formula & symmetry & system & functional & result \\
\hline
Ca5Mg4Al & P4/mmm & - & HSE06 & density of states within about 0.2 eV of the Fermi level 0.590 states/eV per atom \\
TaW3C2N2 & Cm & -1.6% strain applied along the [001] axis & r2SCAN & computed band gap 0.00 eV \\